Calculations on PbCa3Sr3S8 (R-3m) with DFT (r2SCAN) yield a crystal density of 3.518 g/cm3, an average nearest-neighbor distance ⟨dNN⟩ of 2.819 Å, a unit-cell edge length a of 8.211 Å, a length of lattice vector c of 20.53 Å and a mean bond length between the Pb site and its 6 nearest neighbours of 2.714 Å.